DFT results

Calculations on hexagonal ZrC (P6_3mc) with PBEsol (remark: doubtful) yield a density of states within about 0.2 eV of the Fermi level of 0.055 states/eV per atom.
With LDA, we obtain for orthorhombic ordered RuGe0.5Si0.5 (Pmn2_1) ((001) biaxial strain, ε = +1%) a density of states within about 0.2 eV of the Fermi level of 0.699 states/eV per atom.
With r²SCAN, we obtain for hexagonal ZrWC2 (P-6m2) a density of states within about 0.2 eV of the Fermi level of 0.146 states/eV per atom.
With PBEsol, we obtain for CeC (Fm-3m) a density of states within about 0.2 eV of the Fermi level of 0.892 states/eV per atom and a mean Fermi velocity of 3.025 10⁵ m/s.
Calculations on FeB-type TiSi ((100) biaxial strain, ε = -1.2%) with PBE yield a density of states within about 0.2 eV of the Fermi level of 0.314 states/eV per atom, an energy relative to the unstrained cell of 4.402 meV/atom and a mean in-plane stress, positive in tension of -3.448 GPa.
Calculations on Zr4CN3 (Pm-3m) with TPSS yield a density of states within about 0.2 eV of the Fermi level of 0.294 states/eV per atom.
Calculations on rhombohedral HfVS4 (R-3m) with PBEsol yield a density of states within about 0.2 eV of the Fermi level of 0.470 states/eV per atom, a spin polarisation near the Fermi level of 65.89 % and a largest spin moment on one atom of 1.506 μB.
With revPBE, we obtain for a 2D form of NbWS2Se2 (in-plane εxx = εyy = +1.5%) a density of states within about 0.2 eV of the Fermi level of 0.499 states/eV per atom, an energy relative to the unstrained cell of 5.925 meV/atom and a mean in-plane stress, positive in tension of 1.945 N/m.
Calculations on orthorhombic ordered PdGe0.5Si0.5 (Pmn2_1) ((100) biaxial strain, ε = +2%) with vdW-DF-cx yield a density of states within about 0.2 eV of the Fermi level of 0.258 states/eV per atom.
With r2SCAN+D3(BJ), we obtain for orthorhombic CuSe (Pmmn) (same cell size and shape as CuTe) a density of states within about 0.2 eV of the Fermi level of 0.633 states/eV per atom and a mean Fermi velocity of 4.275 10⁵ m/s.
Calculations on orthorhombic CoAg2Cu (Pmm2) with r²SCAN yield a density of states within about 0.2 eV of the Fermi level of 0.361 states/eV per atom, a mean Fermi velocity of 6.127 10⁵ m/s, a spin polarisation near the Fermi level of -29.27 % and a largest spin moment on one atom of 2.018 μB.
With PBEsol, we obtain for hexagonal NiTe ((0001) biaxial strain, ε = +0.5%) a density of states within about 0.2 eV of the Fermi level of 0.604 states/eV per atom, a mean Fermi velocity of 4.899 10⁵ m/s, an energy relative to the unstrained cell of 0.589 meV/atom and a mean in-plane stress, positive in tension of 1.012 GPa.
With LDA, we obtain for Fe2RhPd (P4/mmm) (remark: not the ground state) a density of states within about 0.2 eV of the Fermi level of 1.111 states/eV per atom, a mean Fermi velocity of 3.050 10⁵ m/s, a spin polarisation near the Fermi level of -22.17 % and a largest spin moment on one atom of 2.864 μB.
With PBE+SOC, we obtain for rhombohedral ordered Zr0.5Ti0.5N (R-3m) (under 20 GPa) a density of states within about 0.2 eV of the Fermi level of 0.364 states/eV per atom.
With LDA, we obtain for monoclinic Ir2Au2Ga3Si3 (Pm) (same cell size and shape as Ir2Au2Ga3Al3) a density of states within about 0.2 eV of the Fermi level of 0.338 states/eV per atom.
With PBE+D3(BJ), we obtain for AuGaS2 (P3m1) (remark: doubtful) a density of states within about 0.2 eV of the Fermi level of 0.113 states/eV per atom.
With PBEsol, we obtain for orthorhombic Pt2AgZn (Pmmm) a density of states within about 0.2 eV of the Fermi level of 0.345 states/eV per atom, a mean Fermi velocity of 7.970 10⁵ m/s, a shear modulus (Hill average) of 49.01 GPa, a Young's modulus (Hill average) of 135.7 GPa, a Poisson's ratio (Hill average) of 0.384 and a longitudinal speed of sound in a polycrystal of 4.072 km/s.
With r2SCAN+D3(BJ), we obtain for monoclinic Ag2CuSn (Pm) a density of states within about 0.2 eV of the Fermi level of 0.250 states/eV per atom.
With r²SCAN, we obtain for cubic AgMnSi (F-43m) a density of states within about 0.2 eV of the Fermi level of 0.255 states/eV per atom, a mean Fermi velocity of 9.333 10⁵ m/s, a spin polarisation near the Fermi level of 41.81 % and a largest spin moment on one atom of 4.164 μB.
With PBEsol, we obtain for tetragonal CaHfAg2Sn4 (P4/mmm) (remark: doubtful) a density of states within about 0.2 eV of the Fermi level of 0.427 states/eV per atom.
Calculations on cubic SrScIr4 (F-43m) with MS2 yield a density of states within about 0.2 eV of the Fermi level of 0.864 states/eV per atom.
With revPBE, we obtain for monoclinic Sn2LiAg3H4 (C2) a density of states within about 0.2 eV of the Fermi level of 0.201 states/eV per atom.
With revPBE, we obtain for orthorhombic HfZrMo2N4 (Pmm2) a density of states within about 0.2 eV of the Fermi level of 0.307 states/eV per atom.
Calculations on LuB6 (Pm-3m) with r²SCAN yield a density of states within about 0.2 eV of the Fermi level of 0.113 states/eV per atom.
With PBEsol, we obtain for trigonal Ba2SrSi6 (P-3m1) ((10-10) biaxial strain, ε = -1.5%) a density of states within about 0.2 eV of the Fermi level of 0.326 states/eV per atom, an energy relative to the unstrained cell of 3.760 meV/atom and a mean in-plane stress, positive in tension of -1.567 GPa.
With RPBE, we obtain for RuCoAl2 (P4/mmm) a density of states within about 0.2 eV of the Fermi level of 0.547 states/eV per atom and a mean Fermi velocity of 4.036 10⁵ m/s.
Calculations on tetragonal Ti2PtAu (P4/mmm) (same cell size and shape as Ti2PtCu) with PBEsol yield a density of states within about 0.2 eV of the Fermi level of 1.299 states/eV per atom.
Calculations on RuNiGeSi (Pmn21) with vdW-DF2 (remark: doubtful) yield a density of states within about 0.2 eV of the Fermi level of 0.107 states/eV per atom.
With AM05, we obtain for rhombohedral AgCuPdSn (R3m) (same cell size and shape as AgCuNiSn) a density of states within about 0.2 eV of the Fermi level of 0.306 states/eV per atom.
Calculations on AlCu (P-1) with revTPSS yield a density of states within about 0.2 eV of the Fermi level of 0.214 states/eV per atom.
With PBEsol, we obtain for a 2D form of NbS2 a density of states within about 0.2 eV of the Fermi level of 0.839 states/eV per atom and a mean in-plane Young's modulus of the sheet of 94.35 N/m.
Calculations on tetragonal Sr2HfNbO6 (I4/m) ((100) biaxial strain, ε = -2.25%) with PBE yield a density of states within about 0.2 eV of the Fermi level of 0.237 states/eV per atom.